First-principles data

| Crystal | Space group | Functional | Remark | Enthalpy of mixing ΔH_mix from the C2/m end members PtTa₂Se₆ and PtTa₂Te₆ [meV/atom] |
|---|---|---|---|---|
| PtTa₂Te₅Se | #8 | optPBE-vdW | doubtful: it includes the strain energy of another functional's geometry | 5.745 |